bare beta-Ga$_2$O$_3$(010), ligand transfer O* + TiF4 → O-TiF3* + F*, which hands F to a top Ga atom (originally bonded to 3 O), cell area 1.37 nm² by ωB97M-V//r2SCAN+rVV10 (remark: not checked against measurements; includes a rearrangement of the surface; other bonds change too; the surface is metastable, as it has a lower form) => best-site reaction energy, ΔE$_r$, with the separated reactants as the zero of energy -3.94 eV
amorphous In-Ga-O with In:Ga = 1:2, In atom (bonded to 5 O; 2.54 Å from the defect) at interstitial H (charge -1; as a hydroxyl; nearest metals In at 2.5 Å, In at 2.5 Å, In at 2.5 Å, Ga at 2.9 Å and Ga at 3.1 Å) by HSE06 on r2SCAN geometries (remark: such values missed their lab check, which had only other elements; a learned potential made the glass; metals trap two of the electrons, and in HSE06 such forms are almost never as stable as charge +1; includes a lasting rearrangement of the glass) => C_Q(¹¹⁵In) 193 MHz
I elimination from adsorbed SiH$_2$I$_2$ to adsorbed SiH$_2$I on Si-terminated PtSi(011) (lattice axes b < a < c) carrying 15.8 preadsorbed Si/nm², A = 1.58 nm² by harmonic transition-state theory on RPBE//rev-vdW-DF2 (remark: the surface itself rearranges; the layer rearranges into a lower form than its reference; the search may have missed a lower arrangement of the layer) => common logarithm of the rate constant of the back reaction in s⁻¹ per site, at 300 °C and unit coverages -2.7
Ru(acac)2(CO)2 adsorbed on Ru(10-15) precovered with 10.6 B per nm², 1.69 nm² cell, acac: acetylacetonate by r2SCAN+rVV10//rev-vdW-DF2 (remark: the same calculation in rev-vdW-DF2 missed its lab check on clean surfaces; the surface itself rearranges; an adsorbed state may be short-lived; the search may have missed a lower arrangement of the layer; the clean surface was searched harder than the layer; it binds differently on the clean surface) => weakening of adsorption relative to the clean surface (positive if weaker) 0.94 eV
breaking of the Ge–H bond in GeH$_3$-H by aqueous NH$_2$O⁻, extra explicit H2O: 3, etchant: 1 mol/L, pathway: direct, no adduct by ωB97M-V/SMD//B3LYP-D4 (remark: this method missed its lab check; no saddle was found, so a constrained structure stands in for it) => Gibbs free energy change from the isolated reactants to the first transition state, where the germanium–oxygen bond forms and the germanium–hydrogen bond breaks, at 25 °C 116.3 kJ mol⁻¹
non-crystalline In–Ga–Zn oxide with [In]:[Ga]:[Zn] = 2:1:2, Zn atom (bonded to 3 O and 2 H; to 4 O without the defect; 1.66 Å from the defect) at an O vacancy holding two H (charge 0; as two H on metals; the missing O was bonded to 2 In and 1 Zn; nearest metals Zn at 2.0 Å, In at 2.1 Å, Zn at 2.9 Å, In at 3.1 Å and Zn at 3.4 Å) by r2SCAN meta-GGA (remark: such values missed their lab check; a learned potential made the glass; includes a lasting rearrangement of the glass) => C_Q(⁶⁷Zn) 15.1 MHz, EFG asymmetry parameter η 0.56
rock-salt MgO:B,Li with 1 B_Mg and 1 Li_Mg in 16 formula units, most stable arrangement identified, unstressed, Cm (No. 8), pseudo-cubic frame a ≤ b ≤ c, mechanically clamped monodomain at 0 K by r2SCAN+rVV10 with PBEsol's Born charges and ε∞ (remark: not checked against measurements; r2SCAN+rVV10 misses the rise in permittivity seen in real (Be,Mg)O films) => ΔD/(ε$_0$ ΔE) along c between E = ±1 MV/cm 10.0, electric-field-induced polarisation in the c direction at 1 MV/cm 0.80 μC cm⁻², stored energy density at 1 MV/cm along the c axis 0.40 J/cm³
orthorhombic (Pca2_1) Hf$_{0.5}$Zr$_{0.5}$O$_2$(001) ferroelectric capacitor with Ti-terminated TiN(111) electrodes at zero bias, 8 cation planes thick, ordered alloy, rock-salt TiN strained to fit the film, abrupt single-domain model, polarization counted from cubic fluorite, polarized from bottom to top, with one added O atom between cation planes 6 and 7 from the bottom, one per 79 Å², neutral cell by r2SCAN+rVV10 (remark: not checked against measurements; the film became distorted at an interface) => added-O formation energy with O$_2$ at 0 K as reference, no corrections -4.93 eV, Bader electron transfer from the defect to the bottom electrode atoms -0.03, excess Bader electron count due to the defect, summed over the top electrode's own atoms 0.03, Bader charge of the added O -1.29 e